First-principles data

Q: What does PBEsol on HSE06 geometries give for a Mg-on-Hf substitution complexed with an Y-on-Hf substitution (MgHf–YHf) in monoclinic hafnium oxide (P2_1/c, no. 14) (charge 0, spin 1/2, about C1 symmetry, nucleus: O with 1 O at 1.32 Å, 1 Hf at 2.26 Å and 1 Y at 2.39 Å, 1.32 Å from the atom with the most spin) (remark: the sign means little, as η is near 1)?
A: The ¹⁷O nuclear quadrupole coupling e²Qq/h is -14.4 MHz.